Simulation summary

## amorphous InGaZnO4, O atom (neighbours Ga at 1.85 Å (which has 4 O), Ga at 1.89 Å (4 O), Zn at 1.93 Å (4 O)), defect-free, quenched sample 5, 1 eV broadening, energy scale calibrated to ZnO's measured peak
LAK with a full core hole on r²SCAN geometries results
remark: not checked against measurements; a learned potential made the glass
O K-edge peak absorption cross section (single peak): 1.25 Mb